Calculated properties

rVV10 predicts that a Sr substitutional on La (SrLa) in LaPd2Ge2 [I4/mmm] (1 in 5) has a DOS within ~0.4 eV of EF of 0.599 states/eV per atom.
vdW-DF-C09 predicts that the (100) surface of YNbO4 [P21] (10.2 Å film) has an E_vac − E_VBM of 6.70 eV.
PBEsol predicts that the (010) surface of InAl2P3 [Imm2] (11.9 Å film) has a surface energy per unit area of 0.99 J/m².
MACE-MPA-0 (machine-learned potential) predicts that the (100) surface of CaPd2As2 [I4/mmm] (6.4 Å film) has a surface energy per unit area of 0.74 J/m².
PBEsol predicts that Ga2NP [R3m] has a DOS within ~0.2 eV of EF of 0.078 states/eV per atom.
PBEsol gives a neutral Cr antisite on the Si site (CrSi) in hexagonal CrSi2 (27-atom cell) an average outward breathing displacement of the defect's nearest neighbours of 0.004 angstrom and a maximum host-atom displacement Δr_max of 0.061 angstrom.
PBE+D3(BJ) gives a neutral Mo vacancy (site 1 of 4) in Mo4S3Se3Te2 [Pm] (24-atom cell, from the pure elements) a defect formation enthalpy ΔHf of 5.47 eV.
rev-vdW-DF2 predicts that a sheet of β-ZrNCl (1 layer) has an E_vac − E_CBM of 4.96 eV.
PBE gives BaSrInTaO6 [I4/mmm] (remark: doubtful: the cell and its end members may not have kept one structure) a ΔH_mix relative to Ba2InTaO6 (P4/mmm) and Sr2InTaO6 (P4/mmm) of 3.106 meV atom⁻¹.
spline MEAM (force field) gives the (311) surface of W [Im-3m] (4.8 Å film) a surface energy per unit area of 3.52 J/m². As measured, W (Im-3m) has a mean surface energy of 2.9 J/m².
PET-OMat-S (machine-learned potential) predicts that Cd2Zn2SeS3 [Fmm2] has a G_VRH of 23.58 GPa, an isotropic Young's modulus in the Voigt–Reuss–Hill (VRH) scheme of 62.17 GPa, a largest normal-mode wavenumber at the simulation cell's Brillouin-zone center of 289.3 1/cm, a ΔH_mix relative to CdZnS2 (P-4m2) and CdZnSe2 (P-4m2) of 4.266 meV atom⁻¹, a polycrystalline Poisson's ratio ν (Hill average) of 0.318 and a longitudinal sound velocity vl (polycrystalline) of 4.379 km/s.
LDA gives the (001) surface of PtPdSe2S2 [P21/c] (11.3 Å film) a surface energy per unit area of 0.75 J/m².